Computed values

Crystal; Case; Theory; Remark; Migration barrier over 10 Å from the lowest-energy site [eV]
added Ni atom in a-La2Hf2O7; in charge state 0, mean value across supercells; r²SCAN+rVV10 on r²SCAN geometries; "not checked against measurements; a learned potential made the glass"; 1.53